Nb2RuSi2 (C2/m) / r²SCAN / resistivity times mean free path along worst axis 27.7 ×10⁻¹⁶ Ω m²
Pd6ScZr (P4/mmm, no. 123) / r²SCAN / resistivity times mean free path along worst axis 26.7 ×10⁻¹⁶ Ω m²
Cu6AuSn (P-6m2) / r²SCAN / resistivity times mean free path along worst axis 13.9 ×10⁻¹⁶ Ω m²
Cr3V2 (I4/mmm, no. 139) / r²SCAN / resistivity times mean free path along worst axis 20.7 ×10⁻¹⁶ Ω m²
Ca3MgPd4 (P4/mmm, no. 123) / r²SCAN / resistivity times mean free path along worst axis 19.2 ×10⁻¹⁶ Ω m²
CoCr2Ir9 (P4/mmm, no. 123) / r²SCAN / resistivity times mean free path along worst axis 8.94 ×10⁻¹⁶ Ω m² / spin polarisation of current 34 %
DyPd2Si2 (I4/mmm, no. 139) / r²SCAN / resistivity times mean free path along worst axis 14.6 ×10⁻¹⁶ Ω m²
Ag8Ga6Zn (R-3, no. 148) / r²SCAN / resistivity times mean free path along worst axis 21.2 ×10⁻¹⁶ Ω m²
Fe2Rh3 (P-3m1, no. 164) / r²SCAN / resistivity times mean free path along worst axis 65.0 ×10⁻¹⁶ Ω m²
NiPu (Cmcm, no. 63) / r²SCAN / resistivity times mean free path along worst axis 12.1 ×10⁻¹⁶ Ω m² / spin polarisation of current -38 %
LaAgIn (Imm2) / r²SCAN / resistivity times mean free path along worst axis 42.9 ×10⁻¹⁶ Ω m²
Ta2WFe (P4/mmm) / r²SCAN / resistivity times mean free path along worst axis 10.4 ×10⁻¹⁶ Ω m² / spin polarisation of current -18 %
AuCu3 (Pmmn, no. 59) / r²SCAN / resistivity times mean free path along worst axis 9.68 ×10⁻¹⁶ Ω m²
AlCu8Zn2 (Immm, no. 71) / r²SCAN / resistivity times mean free path along worst axis 8.88 ×10⁻¹⁶ Ω m²
BiCSc3 (Cmmm, no. 65) / r²SCAN / resistivity times mean free path along worst axis 39.6 ×10⁻¹⁶ Ω m² / spin polarisation of current -4 %
ordered Mg3In0.75Ga0.25 (P4/mmm, no. 123) / r²SCAN / resistivity times mean free path along worst axis 11.2 ×10⁻¹⁶ Ω m²
Mo4Nb3V (Pmmm, no. 47) / r²SCAN / resistivity times mean free path along worst axis 9.12 ×10⁻¹⁶ Ω m²
CrMo2V3 (Cmmm, no. 65) / r²SCAN / resistivity times mean free path along worst axis 14.2 ×10⁻¹⁶ Ω m²
RhPt2 (Cmcm) / r²SCAN / resistivity times mean free path along worst axis 5.82 ×10⁻¹⁶ Ω m² / spin polarisation of current 0.0 %
Ru4Ta3V (Pmmm, no. 47) / r²SCAN / resistivity times mean free path along worst axis 24.0 ×10⁻¹⁶ Ω m²
As6Ca3Hf2Ti (C2/m, no. 12) / r²SCAN / resistivity times mean free path along worst axis 74.4 ×10⁻¹⁶ Ω m²
Te2V (C2/m, no. 12) / r2SCAN+rVV10 / resistivity times mean free path along worst axis 49.2 ×10⁻¹⁶ Ω m² / spin polarisation of current -21 %
Ga2Mg2Rh3 (C2/m, no. 12) / r²SCAN / resistivity times mean free path along worst axis 16.0 ×10⁻¹⁶ Ω m²
Fe2Hf3Zr4 (P-1, no. 2) / r²SCAN / resistivity times mean free path along worst axis 30.2 ×10⁻¹⁶ Ω m²